Computed values

## cubic PuCaCs2Br6 in Fm-3m, No. 225
r2SCAN+rVV10 results
electron density of states mass: 0.23 m_e
effective density of conduction states at 300 K: 2.8e+18 per cm³
distance to the next conduction band of its spin: 0.06 eV
distance to the conduction bottom of the other spin: 0.11 eV
hole mass: 47 m_e
hole density of states mass: 22 m_e